First-principles data

Calculations on Tl2MgB4O10 [P2_1/c, monoclinic] with r2SCAN meta-GGA yield an average volume per atom of 9.1 A^3/atom.
Calculations on a (100) slab of Ba2C3 [C2/m, monoclinic] with r2SCAN+rVV10 yield a surface energy σ of 0.71 J/m2.
Calculations on CaFe2Sb2(PO4)5(SO4) [P1] with r2SCAN+U yield an average volume per atom of 12.8 A^3/atom.
Calculations on MnNiAl2 [P-3m1, trigonal] with r2SCAN meta-GGA yield a mass density of 5.09 g/cc, an energy relative to competing phases of 59 meV/atom, an E_coh of 4.21 eV/atom and a N(E_F) of 0.55 per eV per atom.
Calculations on a (10-14) slab of MgTiN2 [R-3m, rhombohedral] with r2SCAN meta-GGA yield an ionization potential of 4.31 eV.
Calculations on Mg4Ni3Pt9 [Pm-3m] with BEEF-vdW yield a mass density of 13.80 g/cc, an energy relative to competing phases of 65 meV/atom and a N(E_F) of 0.87 per eV per atom.
Calculations on GaHfN2 [P3m1, trigonal] with r2SCAN meta-GGA yield a net spin moment of 0.00 μ_B/atom.
Calculations on a (10-17) slab of MgB2N2 [R-3m, rhombohedral] with r2SCAN meta-GGA yield a surface energy σ of 0.60 J/m2.
Calculations on Fe7Cu4Si3 [Cmmm, orthorhombic] with r2SCAN meta-GGA yield an average volume per atom of 11.4 A^3/atom.
Calculations on Cd4TeSeS2 [I-42m] with r2SCAN+rVV10 yield a compression modulus of 55 GPa.
Calculations on Y8Ir24B5 [Pm-3m, cubic] with r2SCAN meta-GGA yield a compression modulus of 238 GPa.
Calculations on a (100) slab of Ge3TeSe2 [Pnma, orthorhombic] with r2SCAN meta-GGA yield an ionization potential of 4.76 eV.
With r2SCAN meta-GGA, we obtain for RhCdIn [Fddd, orthorhombic] a net spin moment of 0.00 μ_B/atom.
Calculations on YBi3O6 [C2, monoclinic] with r2SCAN meta-GGA yield a mass density of 7.94 g/cc and an E_coh of 4.69 eV/atom.
Calculations on In5Ga2AlAs8 [I-4m2, tetragonal] with HSE06 hybrid DFT yield a theoretical E_gap of 0.73 eV.
Calculations on Mg4Ir7Si6 [Im-3m] with r2SCAN meta-GGA yield a mass density of 10.63 g/cc, an energy relative to competing phases of 74 meV/atom, an E_coh of 5.65 eV/atom and a N(E_F) of 0.43 per eV per atom.